First-principles data

DFT-HSE06 gives AgMgCrCl6 in P-31c a computed direct band gap of 3.32 eV. DFT-r2SCAN predicts that YbPb in P4/mmm has an occupation n_6p per Pb atom of 2.6 and a band center ε_6p − E<sub>F</sub> of occupied Pb states of -2.19 eV. DFT-r2SCAN gives IrPdSi2 in Pmc21 a Pd-site V<sub>zz</sub> of 5.60 ×10²¹ V/m², an asymmetry parameter of the electric field gradient at Pd of 0.30, a magnitude of the Pd quadrupole coupling constant of 89.3 MHz and a highest pure quadrupole resonance frequency of palladium of 26.3 MHz. DFT-r2SCAN predicts that tau-boride Ni<sub>20</sub>AlB<sub>14</sub> has a shortest B–B bond length of 1.81 Å, a distance between the nearest nickel and boron atoms of 2.03 Å and a distance between the nearest nickel and aluminum atoms of 2.50 Å. DFT-r2SCAN predicts that YScAl<sub>3</sub>Si<sub>2</sub> in Cm has an average interband ε₂ between 800 and 2500 nm of 33. DFT-r2SCAN gives Ca<sub>4</sub>PS<sub>2</sub>Cl in I4/mmm an effective mass of electrons of 0.44 m₀. r2SCAN+rVV10 gives CsRbIn<sub>2</sub>Cl<sub>8</sub> in I-4 an effective mass of conduction electrons within the a–b plane of 0.64 m₀ and an electron effective mass along [001] of 0.70 m₀. DFT-r2SCAN gives Ni3Cu4Au2 in C2/m a computed E<sub>g</sub>^SOC of 0.00 eV. DFT-r2SCAN gives AgHg<sub>2</sub>AlS<sub>4</sub> in I-42m a bulk modulus B of 63 GPa. r2SCAN+U predicts that MnV<sub>3</sub>Sb<sub>2</sub>(PO<sub>4</sub>)<sub>6</sub> in P1 has an occupation n_3d per Mn atom of 5.2, a normalized first moment of the occupied Mn 3d projected density of states about the VBM of -2.27 eV, an occupation n_3d per V atom of 3.0, a normalized first moment of the occupied V 3d projected density of states about the VBM of -3.00 eV, an occupation n_5s per Sb atom of 1.7 and a normalized first moment of the occupied Sb 5s projected density of states about the VBM of -7.75 eV. DFT-r2SCAN gives HfMnCo2Ir2Ga2 in P-4m2 a C11 of 324 GPa, a C12 of 97.2 GPa, a C13 of 171 GPa, a C33 of 266 GPa, a C44 of 120 GPa and a C66 of 52.1 GPa. r2SCAN+rVV10 gives cobalt perchlorate in R-3 a C11 of 64.4 GPa, a C12 of 15.1 GPa, a C13 of 12.0 GPa, a C33 of 31.0 GPa, a C44 of 23.2 GPa and a C14 of -1.0 GPa. DFT-r2SCAN gives BaEr<sub>2</sub>S<sub>4</sub> in Pnma a shear modulus G of 37.0 GPa, a Young's modulus of 93.8 GPa, a Poisson's ratio ν of 0.27, a density of 5.65 g/cc, a bulk modulus of 66.9 GPa and a universal elastic anisotropy index of 0.08. DFT-r2SCAN predicts that SrMnIrGe2 in I-4m2 has a largest local spin moment inside an integration sphere of 3.46 μB. DFT-r2SCAN predicts that Zr<sub>2</sub>RhZn in P4/mmm has a shear modulus G of 35.9 GPa, a Young's modulus of 99.1 GPa, a Poisson's ratio ν of 0.38, a density of 8.09 g/cc, a bulk modulus of 140 GPa and a universal elastic anisotropy index of 0.31. r2SCAN+U predicts that TlNiInF<sub>6</sub> in P312 has an effective mass of conduction electrons within the a–b plane of 0.62 m₀ and an electron effective mass along [001] of 0.59 m₀. DFT-r2SCAN gives Ti2Ta in P6/mmm an Im ε<sub>inter</sub> at ħω = 0.5 eV of 71, an Im ε<sub>inter</sub> at ħω = 0.75 eV of 44, an Im ε<sub>inter</sub> at ħω = 1 eV of 40, an Im ε<sub>inter</sub> at ħω = 1.25 eV of 27, an Im ε<sub>inter</sub> at ħω = 1.5 eV of 23 and an Im ε<sub>inter</sub> at ħω = 2 eV of 32. r2SCAN+rVV10 predicts that Ca(O2)2 in P2/m has an occupation n_2p per O atom of 4.2 and a normalized first moment of the occupied O 2p projected density of states about the VBM of -4.55 eV. r2SCAN+U shifted to the HSE06 gap gives Li<sub>4</sub>TiF<sub>7</sub> in Imm2 a refractive index n (λ → ∞) of 1.38, a high-frequency dielectric constant of 1.90, a refractive index at 589 nm of 1.38, a Δn (long-wavelength limit) of 0.007, a Δn(589 nm) of 0.008 and a V-number of 77. DFT-r2SCAN predicts that BaCu(TeO<sub>3</sub>)<sub>2</sub> in C2/c has a C11 of 51.4 GPa, a C12 of 17.9 GPa, a C13 of 38.7 GPa, a C22 of 71.8 GPa, a C23 of 46.7 GPa and a C33 of 82.6 GPa. r2SCAN+U predicts that Pb8MnFe2F24 in P21/c has a distance between the nearest iron and fluorine atoms of 1.92 Å, a distance between the nearest manganese and fluorine atoms of 2.07 Å and a distance between the nearest lead and fluorine atoms of 2.32 Å. r2SCAN+rVV10 gives CuNiS<sub>4</sub> in C2/c a bulk modulus of 13.0 GPa. r2SCAN shifted to the HSE06 gap predicts that V<sub>3</sub>Sb(PO<sub>4</sub>)<sub>6</sub> in P1 has a refractive index n (λ → ∞) of 2.09, a high-frequency dielectric constant of 4.37, a Δn (long-wavelength limit) of 0.323, a Δn(589 nm) of 1.867, an E<sub>onset</sub> (direct absorption, α = 1/μm) of 1.85 eV and a computed E<sub>onset</sub> − E<sub>g</sub> of 0.02 eV. DFT-r2SCAN predicts that Ba<sub>2</sub>MgAg<sub>4</sub>Sn<sub>3</sub> in P-4m2 has an Im ε<sub>inter</sub> at ħω = 0.5 eV of 57, an Im ε<sub>inter</sub> at ħω = 0.75 eV of 35, an Im ε<sub>inter</sub> at ħω = 1 eV of 25, an Im ε<sub>inter</sub> at ħω = 1.25 eV of 20, an Im ε<sub>inter</sub> at ħω = 1.5 eV of 18 and an Im ε<sub>inter</sub> at ħω = 2 eV of 12.